Computed values

Task: estimate the PBEsol result for Ir5Rh4 intermetallic (space group Immm).
Answer: density of states within about 0.2 eV of the Fermi energy 1.031 states/eV per atom, arithmetic mean of the Voigt and Reuss shear moduli 211.8 GPa, Young's modulus E in the Hill approximation 528.1 GPa, ν_VRH 0.246, longitudinal wave speed c_L in a polycrystal 5.858 km/s and speed of sound (shear waves, polycrystal) 3.398 km/s

Q: What does r2SCAN give for a neutral vacant hafnium site in barium yttrium hafnium oxide (Ba3YHf2O9) (space group P-3m1) (30-atom cell)?
A: The density of states within about 0.4 eV of the Fermi energy is 0.992 states/eV per atom.

Q: What does PBEsol give for Fe2CoNi3 intermetallic (space group Cmmm)?
A: The longitudinal wave speed c_L in a polycrystal is 6.381 km/s, the speed of sound (shear waves, polycrystal) is 3.476 km/s and the Debye characteristic temperature from elastic data is 524.2 K.

Task: estimate the LDA result for a palladium substitutional (site 2 of 2) in 4H-Ge (1 in 32) (remark: doubtful: it includes the strain energy of another functional's geometry).
Answer: substitution energy E_sub 0.46 eV

Q: What does AM05 give for a neutral vacant rubidium site in RbAsO2 (space group Pbcm) (32-atom cell)?
A: The total spin magnetic moment of the cell is 1 Bohr magnetons and the largest local magnetic moment (spin contribution) is 0.168 Bohr magnetons.

Task: estimate the GAM result for a neutral vacant sulfur site (site 3 of 4) in Hf2SnS4Se2 (space group P3m1) (36-atom cell, from the pure elements) (remark: doubtful: it includes the strain energy of another functional's geometry).
Answer: formation energy E_f 0.90 eV

Q: What does r2SCAN+rVV10 give for hafnium indium antimonide (Hf10In3Sb3) (space group P-62m)?
A: The density of states within about 0.4 eV of the Fermi energy is 0.569 states/eV per atom.

Q: What does HSE06 give for titanium on the tin site (6-fold site) in tin oxide (Sn3O4) (space group P21/c) (1 in 12) (remark: doubtful: it includes the strain energy of another functional's geometry)?
A: The substitution energy E_sub is -4.29 eV.

Q: What does HSE06 give for sulfur on the oxygen site (site 2 of 3) in KInGe2O6 (space group C2/c) (1 in 24) (remark: doubtful: it includes the strain energy of another functional's geometry)?
A: The substitution energy E_sub is 3.11 eV.

Q: What does MS1 give for tantalum niobium sulfide (Ta3NbS8) (space group Immm)?
A: The calculated bandgap is 0.00 eV.

Q: What does HSE06 give for the (11-20) surface of Ti4InC2P (space group P-6m2) (6.2 Å film)?
A: The workfunction is 3.68 eV.

Task: estimate the r2SCAN+SOC result for neutral hydrogen at an interstitial site in hafnium tantalum niobium carbide (HfTa4Nb2C7) (space group P-1) (28-atom cell, from the pure elements).
Answer: formation energy E_f 1.76 eV